compound; case; theory; remark; solute segregation energy to the lowest-energy site from a substitutional site in bulk Mo (negative if bound) [eV]
Ag solute at the Σ9(114)[1-10] STGB in bcc Mo; A = 0.84 nm² per solute; RPBE; the same calculation in r2SCAN missed its lab check; -1.33